Calculated properties

LDA run on a 4-layer stack of BN in Ab Bc Ab Bc stacking, sites lettered from the bottom, anions in capitals, in an applied vertical field D/ε0, positive upward, atoms held fixed, steps are vacuum above minus below, without the applied field's own drop (remark: not checked against measurements) finished: electrostatic potential step at 2 V/nm = 1819.1 mV
LDA run on R-stacked bilayer of trigonal prismatic MoSe2 with the top-layer anions directly above the bottom-layer metal atoms, sites labeled bottom to top, uppercase for anions, external vertical field D/ε0, upward taken as positive, frozen geometry, potential in the vacuum above minus that below, external linear potential removed (remark: not checked against measurements) finished: electrostatic potential step at 2 V/nm = 2181.6 mV